Simulation summary

## dissociation of adsorbed CoCl₂ into CoCl* and Cl* on the Al/Co-terminated (110) surface of CoAl at a Cl precoverage of 6.6 nm⁻², 0.91 nm² cell
harmonic transition-state theory on optB88-vdW//rev-vdW-DF2 results
remark: the same calculation in rev-vdW-DF2 missed its lab check on clean surfaces' barriers; the saddle has no imaginary mode on a rigid slab
log10 of the forward rate constant in s⁻¹ at 200 °C: 6.8
log10 of the forward rate constant in s⁻¹ at 300 °C: 7.8
log10 of the forward rate constant in s⁻¹ at 400 °C: 8.5
log10 of the site-normalized backward rate constant in s⁻¹ at unit coverages, 300 °C: 9.7
common logarithm of the reaction probability per surface collision from the gas phase at 300 °C, layer blocking not included: 0.0

## wurtzite AlN [P63mc], Ga on Al's site next to interstitial N, charge +3
r²SCAN results
remark: such values missed their lab check
N 1s EB(defective) − EB(pristine) in the initial-state picture for an atom 3.2 Å from the defect centre: 1.70 eV
N 1s EB(defective) − EB(pristine) in the initial-state picture for an atom 3.7 Å from the defect centre: 1.52 eV
N 1s EB(defective) − EB(pristine) in the initial-state picture for an atom 5.1 Å from the defect centre: 1.99 eV

## beta-Si₃N₄, substitutional Ag on the Si site, charge +1, spin 2, about Cs symmetry, nucleus: Si with 4 N at 1.71 to 1.76 Å, 1.76 Å from the atom with the most spin, the higher in axial coupling's size of 2 such
HSE06 results
remark: the ground state is unsure
spin-up minus spin-down electron count in the atom's Voronoi cell: 0.005 electrons
s-orbital spin population in the atom's PAW sphere: -0.004 electrons
p-projected spin magnetization within the atom's PAW sphere: -0.007 electrons
d-projected spin magnetization within the atom's PAW sphere: 0.008 electrons

## Si₃H₈* ⟶ SiH₃SiH₂* + SiH₃* on Co/Si-terminated CoSi(100) with an Cl areal density of 8.5 atoms per nm², 1.17 nm² cell
RPBE//rev-vdW-DF2 results
remark: the surface itself rearranges; no saddle, and the path may rise further; the top lies below the separated reactants or products
E_max of the proposed path vs. gas-phase reactant: 3.05 eV